Nb5Al2C3 in R-3m / r2SCAN / imaginary part of the dielectric constant due to interband transitions at 3 eV: 19 / imaginary part of the dielectric constant due to interband transitions at 5 eV: 11
O₂Sr in I4/mmm / r2SCAN / mean Bader charge on strontium atoms: 1.64 e / mean Bader charge on oxygen atoms: -0.82 e